Task: estimate the r²SCAN+rVV10 result for the etch step HCl(g) → Cl (on 1 W) + H (on 1 O) (HCl splitting its H-Cl bond, starting over W and O) on clean monoclinic WO₃(001) surface (1.08 nm² cell).
Answer: Bader charge of the reacting O atom in the activated complex -0.93 e